Simulation summary

crystal & space group & case & functional & result & observed \\
\hline
CsCl-type AgZn & - & +1% isotropic strain within the (001) plane & r²SCAN & density 9.235 g/cm³; mean distance to the nearest neighbour 2.725 Å; shortest distance from Zn to its first shell of neighbours 2.725 Å; longest distance from Zn to its first shell of neighbours 2.725 Å; strain normal to the (001) plane -1.576 % & - \\
molybdenum tin telluride MoSn$_2$Te$_6$ & C2/m & - & rev-vdW-DF2 & density 6.869 g/cm³; mean distance to the nearest neighbour 2.838 Å; lattice constant a 22.89 Å; lattice constant b 3.805 Å; lattice constant c 6.126 Å; β of the conventional cell 95.21 ° & - \\
NaCl-type SnAs & - & - & GGA-PBEsol & density 6.913 g/cm³; mean distance to the nearest neighbour 2.854 Å; lattice constant a 5.709 Å; mean distance from the Sn site to its 6 nearest neighbours 2.854 Å & a = 5.692 Å (cubic) \\
AlPAs$_2$ & P-3m1 & - & rVV10 & density 3.727 g/cm³; mean distance to the nearest neighbour 2.454 Å; lattice constant a 3.989 Å; lattice constant c 13.44 Å; mean distance from the P site to its 4 nearest neighbours 2.505 Å & - \\
intermetallic CuIn$_3$ & P4/mmm & - & GGA-PBE & density 7.525 g/cm³; mean distance to the nearest neighbour 2.958 Å; lattice constant a 3.246 Å; lattice constant c 8.546 Å; mean distance from the Cu site to its 12 nearest neighbours 2.990 Å & - \\
nickel chloride NiCl$_2$ & Fm-3m & P = 3 GPa & rev-vdW-DF2 & density 4.070 g/cm³; mean distance to the nearest neighbour 2.580 Å; shortest distance from Ni to another atom 2.580 Å & NiCl2 (R-3m) at ambient pressure: density = 3.544 g/cm³ \\
nickel aluminum arsenide Ni$_4$AlAs$_3$ & P-3m1 & P-3m1 site ordering, fraction of unlike pairs = 25% & GGA-PBEsol & density 7.340 g/cm³; mean distance to the nearest neighbour 2.390 Å; lattice constant a 3.609 Å; lattice constant c 19.52 Å & - \\
HfZrS$_2$Se$_2$ & P1 & P1 site ordering, fraction of unlike pairs = 67% & r²SCAN & density 4.228 g/cm³; mean distance to the nearest neighbour 2.431 Å & - \\